Simulation summary

Formula; System; Method; Remark; NQCC C_Q for ¹⁷O [MHz]; Quadrupole asymmetry parameter η
amorphous InGaZnO4 of low density (5.53 g/cm³); "O atom (bonded to 2 In and 1 Zn; 3.47 Å from the defect) at interstitial H (charge +1; as a hydroxyl; nearest metals Ga at 2.4 Å, Ga at 2.5 Å, In at 2.7 Å, Ga at 2.8 Å and In at 3.5 Å)"; r²SCAN; "such values missed their lab check; a learned potential made the glass"; 5.05; 0.43